[r2SCAN on HSE06 geometries] monoclinic HfO2, complex of silicon at the hafnium position and indium at the hafnium position, charge 0, spin 1/2, about C1 symmetry, nucleus: O with 1 Si at 1.73 Å and 1 Hf at 2.22 Å, with the most spin (remark: a lower, rearranged state exists): quadrupole coupling eQVzz/h of ¹⁷O = 7.99 MHz, net spin on the atom (in its Voronoi cell) = 0.488 electrons
[r2SCAN on HSE06 geometries] MgO in Fm-3m, N on O's site next to a vacancy of O, charge +2, spin 1/2, about C2 symmetry, nucleus: O with 6 Mg at 2.09 to 2.12 Å, 3.02 Å from the atom with the most spin, mean of 2 alike: quadrupole coupling eQVzz/h of ¹⁷O = -0.30 MHz, net spin on the atom (in its Voronoi cell) = 0.021 electrons
[r2SCAN on HSE06 geometries] monoclinic ZrO2 in P21/c, N on O's site next to Ti on Zr's site, charge 0, spin 1/2, on the O site with 3 Zr at a mean 2.09 Å, about C1 symmetry, nucleus: O with 3 Zr at 2.03 to 2.18 Å, 2.82 Å from the atom with the most spin (remark: this charge is never the stable one; the sign means little, as η is near 1): quadrupole coupling eQVzz/h of ¹⁷O = -0.78 MHz
[r2SCAN on HSE06 geometries] theta-Al2O3, complex of gallium at the aluminum position and fluorine at the oxygen position, charge 0, spin 1/2, on the Al site with 4 O at a mean 1.77 Å and the O site with 3 Al at a mean 1.83 Å, about Cs symmetry, nucleus: O with 1 Ga at 1.89 Å and 3 Al at 1.89 to 1.92 Å, 1.89 Å from the atom with the most spin (remark: this charge is never the stable one): quadrupole coupling eQVzz/h of ¹⁷O = -0.94 MHz, net spin on the atom (in its Voronoi cell) = 0.095 electrons
[r2SCAN on HSE06 geometries] anatase TiO2 in I41/amd, vanadium (V, which isn't a vacancy) on Ti's site, charge -1, spin 1, about C2v symmetry, nucleus: O with 2 Ti at 1.88 to 1.89 Å and 1 V at 2.07 Å, 2.07 Å from the atom with the most spin: quadrupole coupling eQVzz/h of ¹⁷O = 1.46 MHz, net spin on the atom (in its Voronoi cell) = 0.011 electrons
[r2SCAN on HSE06 geometries] HfZrO4 in Pc, C on O's site next to Ta on Hf's site, polar orthorhombic phase, Hf and Zr in alternate (001) planes, charge 0, spin 1/2, on the O site with 2 Hf and 1 Zr at a mean 2.11 Å, about C1 symmetry, nucleus: O with 2 Hf at 2.05 to 2.15 Å and 1 Zr at 2.14 Å, 2.72 Å from the atom with the most spin (remark: this charge is never the stable one): quadrupole coupling eQVzz/h of ¹⁷O = 1.53 MHz, net spin on the atom (in its Voronoi cell) = 0.042 electrons
[r2SCAN on HSE06 geometries] alpha-quartz SiO2 in P3221, Hf on Si's site next to interstitial O, charge +2, spin 1, about C1 symmetry, nucleus: O with 2 Si at 1.62 Å, 2.78 Å from the atom with the most spin: quadrupole coupling eQVzz/h of ¹⁷O = -4.96 MHz, net spin on the atom (in its Voronoi cell) = 0.021 electrons
[r2SCAN on HSE06 geometries] bixbyite In2O3 in Ia-3, cubic, complex of fluorine at an interstitial site and molybdenum at the indium position, charge 0, spin 1, on the In site with 6 O at a mean 2.19 Å, about C1 symmetry, nucleus: O with 1 Mo at 1.96 Å and 2 In at 2.10 to 2.17 Å, 1.96 Å from the atom with the most spin: quadrupole coupling eQVzz/h of ¹⁷O = 3.77 MHz, net spin on the atom (in its Voronoi cell) = 0.042 electrons
[DD-PBE0 on HSE06 geometries] hafnon (HfSiO4), cobalt at the hafnium position, charge -2, spin 3/2, about Cs symmetry, nucleus: O with 1 Si at 1.61 Å, 1 Co at 2.15 Å and 1 Hf at 2.16 Å, 2.15 Å from the atom with the most spin, mean of 2 alike (remark: the sign means little, as η is near 1): quadrupole coupling eQVzz/h of ¹⁷O = 2.80 MHz
[r2SCAN on HSE06 geometries] rutile GeO2, chromium at the germanium position, charge 0, spin 1, about D2h symmetry, nucleus: O with 2 Ge at 1.87 to 1.91 Å and 1 Cr at 1.89 Å, 1.89 Å from the atom with the most spin, mean of 4 alike: quadrupole coupling eQVzz/h of ¹⁷O = 6.04 MHz, net spin on the atom (in its Voronoi cell) = 0.011 electrons
[r2SCAN on HSE06 geometries] beta-Ga2O3 in C2/m, monoclinic, complex of zinc at the gallium position and sulfur at the oxygen position, charge 0, spin 1/2, on the Ga site with 4 O at a mean 1.84 Å and the O site with 3 Ga at a mean 1.91 Å, about Cs symmetry, nucleus: O with 3 Ga at 1.84 to 1.94 Å, 3.08 Å from the atom with the most spin, mean of 2 alike (remark: this charge is never the stable one): quadrupole coupling eQVzz/h of ¹⁷O = 6.71 MHz, net spin on the atom (in its Voronoi cell) = 0.021 electrons